Simulation summary

Sc3Cu2Ga3 intermetallic [Cmcm]
functional: DFT (r2SCAN)
formation enthalpy: -0.57 eV/atom

potassium lead beryllium bromide K2PbBeBr6 [R3]
functional: r²SCAN+rVV10
formation enthalpy: -1.38 eV/atom

Sc4Pd3Ga intermetallic [R-3m]
functional: DFT (r2SCAN)
formation enthalpy: -0.85 eV/atom

Tl2UTe3 [C2/m]
functional: r²SCAN+rVV10
formation enthalpy: -0.70 eV/atom